{"formula": "In2 Li2 Zn1", "sg": "No. 141", "xc": "r²SCAN", "lowest of the three principal plasma energies [eV]": 5.65, "integrated solar absorptance A_sol of an optically flat surface [%]": 28, "localised surface plasmon Q factor (−ε1/ε2) for 250 nm light": 1.54, "spectral reflectance at 250 nm [%]": 68, "daylight transmittance at a film thickness of 10 nm [%]": 67, "reflectivity difference ΔR between polarisations at λ = 250 nm [points]": 0}
{"formula": "Ga1 Li1 Rh1 V1", "sg": "No. 216", "case": "gap: G0W0, wavelength: 589, thickness: 500", "xc": "r2SCAN+rVV10 with independent particles and G0W0's gap, at long wavelengths", "static refractive index in the independent-particle approximation": 5.67, "zero-frequency birefringence at the independent-particle level": 0.000}
{"formula": "Ir2 Sc1 Si2", "sg": "No. 139", "xc": "GGA-PBEsol", "logarithmically averaged phonon energy ħω_log [meV]": 17.8, "London magnetic penetration depth of the defect-free crystal [nm]": 51, "superconducting coherence length in the clean limit [nm]": 5236, "λ⟨ω²⟩ [meV²]": 230}
{"formula": "B3 Li1 N6 Sr4", "sg": "No. 229", "xc": "DD-r2SCANH with spin-orbit coupling", "calculated band-gap energy [eV]": 4.25}
{"formula": "post-perovskite CaPtO3", "xc": "r²SCAN", "electron DOS mass [m₀]": 3.863, "m*e along the lightest axis [m₀]": 0.767, "m*e along the heaviest axis [m₀]": 6.413, "energy separation to the next conduction band at the CBM [eV]": 0.05, "hole density-of-states effective mass [m₀]": 7.544, "smallest principal effective mass of holes [m₀]": 1.017}
{"formula": "Ac1 Cs2 O4 Y1", "sg": "No. 156", "xc": "GGA-PBEsol", "mass density [g/cc]": 6.68}
{"formula": "HgAl2S4", "sg": "I-4", "xc": "r2SCAN+rVV10", "average electron effective mass [m₀]": 0.29}
{"formula": "As1 Co2 P3", "sg": "No. 4", "xc": "r²SCAN", "ε(0)": 31.0}